Computed values

Ti$_6$CN$_5$ [C2/m], (131) facet
functional: r2SCAN meta-GGA
surface formation energy: 1.57 J m⁻²

Nb$_2$Co$_3$Ge [P6$_3$/mmc], (10-10) facet
functional: r2SCAN meta-GGA
surface formation energy: 2.45 J m⁻²

ZrTiSi [I4/mmm], (001) facet
functional: DFT (PBEsol)
surface formation energy: 2.00 J m⁻²

TaMoN$_2$ [P3m1], (01-11) facet
functional: r2SCAN meta-GGA
surface formation energy: 2.72 J m⁻²

BaNbO$_3$ [Cmcm], (010) facet
functional: r2SCAN+rVV10
surface formation energy: 0.65 J m⁻²

Sc2TaN3 [P63/mmc], (10-11) surface
functional: r2SCAN meta-GGA
surface formation energy: 2.44 J m⁻²

Cr(HF$_2$)$_3$ [R-3], (3-1-21) facet
functional: r2SCAN+U+rVV10
remark: may be polar
surface formation energy: 0.60 J m⁻²

AgCuGaAlS$_4$ [I-4], (211) facet
functional: r2SCAN+rVV10
surface formation energy: 0.80 J m⁻²

PdCu$_2$Be$_3$ [P-3m1], (10-12) facet
functional: r2SCAN meta-GGA
surface formation energy: 1.81 J m⁻²

Nb$_6$Ni$_{16}$Ge$_3$As$_4$ [R-3m], (10-14) facet, nonmagnetic calculation
functional: r2SCAN meta-GGA
surface formation energy: 1.88 J m⁻²

AgAl$_4$O$_7$ [C2/m], (100) facet
functional: r2SCAN meta-GGA
surface formation energy: 0.37 J m⁻²

BaLaAu$_3$ [Cmcm], (101) facet
functional: r2SCAN meta-GGA
surface formation energy: 0.68 J m⁻²

LiMg$_{11}$Zn$_4$Te$_{16}$ [I-42m], (312) facet
functional: r2SCAN meta-GGA
surface formation energy: 0.44 J m⁻²

Na$_4$Sn$_2$Si$_3$O$_{12}$ [R-3c], (0001) facet
functional: r2SCAN meta-GGA
remark: perhaps lowered by a distortion
surface formation energy: 1.53 J m⁻²

ThCr2Si2-type SrCo$_2$Si$_2$, (001) facet, alternative slab cut, spin polarization off
functional: DFT (PBEsol)
surface formation energy: 1.26 J m⁻²

Ba4P2S [Cc], (130) surface
functional: r2SCAN+rVV10
remark: may be polar
surface formation energy: 0.70 J m⁻²

Li$_2$ZnSe$_2$ [P4$_2$/nmc], (203) facet
functional: r2SCAN+rVV10
surface formation energy: 0.42 J m⁻²

akimotoite (MgSiO3) [R-3], (10-10) surface
functional: r2SCAN meta-GGA
surface formation energy: 1.41 J m⁻²

Ir2Te3Se3 [R-3], (02-21) surface
functional: r2SCAN+rVV10
surface formation energy: 0.18 J m⁻²

zeta-niobium pentoxide, (11-1) facet
functional: r2SCAN meta-GGA
surface formation energy: 0.90 J m⁻²

CdTe$_3$ [P-3m1], (11-22) facet
functional: r2SCAN+rVV10
remark: perhaps lowered by a distortion
surface formation energy: 0.12 J m⁻²

TmRh2Ge2 [I4/mmm], (104) surface
functional: r2SCAN meta-GGA
surface formation energy: 1.34 J m⁻²

Tl$_2$HfO$_3$ [Cmcm], (110) facet
functional: r2SCAN+rVV10
surface formation energy: 0.35 J m⁻²

dizirconium carbide [P-3m1], (01-13) facet
functional: r2SCAN+rVV10
surface formation energy: 1.96 J m⁻²

Co$_{20}$TaSe$_{42}$ [R-3], (10-11) facet, nonmagnetic calculation
functional: r2SCAN+rVV10
surface formation energy: 0.83 J m⁻²

ReOsSi$_2$P [Pbcn], (211) facet
functional: r2SCAN meta-GGA
surface formation energy: 2.14 J m⁻²

Ta$_7$V$_3$O$_{20}$ [Cmmm], (110) facet
functional: r2SCAN meta-GGA
remark: may be polar
surface formation energy: 1.43 J m⁻²

Na$_7$Mg$_8$CdOF$_{23}$ [Pm], (101) facet
functional: r2SCAN meta-GGA
surface formation energy: 0.69 J m⁻²

K$_2$Cd$_3$Te$_4$ [Pm], (111) facet
functional: r2SCAN+rVV10
surface formation energy: 0.34 J m⁻²

YAl$_3$C$_3$ [P-31m], (2-1-11) facet
functional: r2SCAN meta-GGA
surface formation energy: 1.40 J m⁻²

Li$_3$Ti$_3$Ta$_5$Ir$_8$Si$_8$ [R3m], (11-20) facet
functional: r2SCAN meta-GGA
surface formation energy: 2.42 J m⁻²

Sc$_7$Pd$_{40}$AlSn$_8$ [I4/mmm], (112) facet
functional: r2SCAN meta-GGA
surface formation energy: 1.60 J m⁻²